First-principles data

Ni$_{4}$CuAgIn$_{6}$ (P2/m), +2.4% uniaxial strain along [100]; MGGAC; D(E) averaged from about 0.4 eV below to about 0.4 eV above E$_{F}$: 0.423 states/eV per atom